TPSS run on tungsten silicide (WSi2) (#225) finished: electronic density of states near the Fermi level (within about 0.2 eV) = 0.829 states/eV per atom
DFT (PBEsol) run on CoPtCu (P3m1) finished: electronic density of states near the Fermi level (within about 0.2 eV) = 0.918 states/eV per atom, Fermi velocity averaged over the Fermi surface = 3.708 10⁵ m/s, spin polarisation near the Fermi level = -62.20 %, maximum spin magnetic moment on a single atom = 1.761 μ_B
DFT (PBE) run on TaMoS4 (tantalum molybdenum sulfide), nanosheet, under an in-plane biaxial strain of +1.5% finished: electronic density of states near the Fermi level (within about 0.2 eV) = 0.416 states/eV per atom, elastic strain energy = 6.671 meV/atom, mean normal membrane stress (tension positive) = 2.198 N/m
DFT-LDA run on MnPtNi6 intermetallic (#123), at the lattice parameters of MnCoNi6 finished: electronic density of states near the Fermi level (within about 0.2 eV) = 1.704 states/eV per atom, spin polarisation near the Fermi level = -0.19 %, maximum spin magnetic moment on a single atom = 2.365 μ_B
DFT-LDA run on ThRu2Ge2 (thorium ruthenium germanide) (#139) finished: electronic density of states near the Fermi level (within about 0.2 eV) = 0.491 states/eV per atom
optB86b-vdW run on ordered Si0.5Ge0.3Sn0.2 (#160), uniaxially strained by -2.4% along [0001] finished: electronic density of states near the Fermi level (within about 0.2 eV) = 0.042 states/eV per atom
DFT (PBEsol) run on TiTaCr2C2 (titanium tantalum chromium carbide) (#99) finished: electronic density of states near the Fermi level (within about 0.2 eV) = 0.419 states/eV per atom
r2SCAN meta-GGA run on ordered Si1.5Sn0.5C (#156) finished: electronic density of states near the Fermi level (within about 0.2 eV) = 0.045 states/eV per atom
r2SCAN meta-GGA run on BaLuAl4Ge4 (P2/m) finished: electronic density of states near the Fermi level (within about 0.2 eV) = 0.212 states/eV per atom
DFT-LDA run on nickel disilicide (NiSi2) (#225), uniaxially strained by -1.2% along [001] finished: electronic density of states near the Fermi level (within about 0.2 eV) = 0.302 states/eV per atom, Fermi velocity averaged over the Fermi surface = 6.930 10⁵ m/s
DFT (PBEsol) run on LiHg3Ga3Bi intermetallic (#99) finished: electronic density of states near the Fermi level (within about 0.2 eV) = 0.375 states/eV per atom
DFT (PBEsol) run on Ta2InC (tantalum indium carbide) (#194) finished: electronic density of states near the Fermi level (within about 0.2 eV) = 0.424 states/eV per atom
PBE+D3(BJ) run on ReMoS2Te2 (#156) finished: electronic density of states near the Fermi level (within about 0.2 eV) = 0.430 states/eV per atom
r2SCAN meta-GGA run on Zr6FeTe2 (zirconium iron telluride) (#189), sheared by +0.75% between the [0001] and [11-20] axes finished: electronic density of states near the Fermi level (within about 0.2 eV) = 0.791 states/eV per atom, elastic strain energy = 0.295 meV/atom, shear stress σs = 0.587 GPa
r2SCAN meta-GGA run on Co3Ni4Cu3 intermetallic (#156), +2% (0001) biaxial strain, out-of-plane dimension fixed finished: electronic density of states near the Fermi level (within about 0.2 eV) = 0.771 states/eV per atom, spin polarisation near the Fermi level = -59.69 %, maximum spin magnetic moment on a single atom = 2.042 μ_B, elastic strain energy = 13.25 meV/atom, mean biaxial stress (tension positive) = 9.124 GPa
DFT (PBE) run on CuAl intermetallic (#187), -2.25% uniaxial deformation along [0001], cell otherwise fixed finished: electronic density of states near the Fermi level (within about 0.2 eV) = 0.245 states/eV per atom, Fermi velocity averaged over the Fermi surface = 8.547 10⁵ m/s, elastic strain energy = 5.661 meV/atom, uniaxial normal stress (compression negative) = -5.864 GPa
r2SCAN+rVV10 run on MoN (P63/mmc) finished: electronic density of states near the Fermi level (within about 0.2 eV) = 0.352 states/eV per atom
DFT (PBEsol) run on PtB (P63/mmc) finished: electronic density of states near the Fermi level (within about 0.2 eV) = 0.400 states/eV per atom, Fermi velocity averaged over the Fermi surface = 5.678 10⁵ m/s
DFT (PBE) run on MnFe2Ni intermetallic (#99) finished: electronic density of states near the Fermi level (within about 0.2 eV) = 1.262 states/eV per atom, Fermi velocity averaged over the Fermi surface = 2.684 10⁵ m/s, spin polarisation near the Fermi level = 14.89 %, maximum spin magnetic moment on a single atom = 2.217 μ_B, directionally averaged bare plasma frequency = 5.308 eV, basal-plane Drude plasma energy ħω_p = 5.777 eV
DFT (PBE) run on TaSi3C2Ge2 (#8) finished: electronic density of states near the Fermi level (within about 0.2 eV) = 0.190 states/eV per atom
DFT (PBE) run on MnFePd3Ni3 intermetallic (#99) finished: electronic density of states near the Fermi level (within about 0.2 eV) = 0.681 states/eV per atom, spin polarisation near the Fermi level = -38.04 %, maximum spin magnetic moment on a single atom = 3.680 μ_B
PW91 run on nickelous oxide (NiO) (#225) (remark: doubtful) finished: electronic density of states near the Fermi level (within about 0.2 eV) = 0.951 states/eV per atom, Fermi velocity averaged over the Fermi surface = 4.083 10⁵ m/s
DFT (PBE) run on TaN (P-62m), -1.5% biaxial strain in the (10-10) plane finished: electronic density of states near the Fermi level (within about 0.2 eV) = 0.096 states/eV per atom, elastic strain energy = 10.63 meV/atom, mean biaxial stress (tension positive) = -9.851 GPa
DFT-LDA run on RuPdNi2Ge4 (ruthenium palladium nickel germanide) (#6), +1.5% (001) biaxial strain finished: electronic density of states near the Fermi level (within about 0.2 eV) = 0.393 states/eV per atom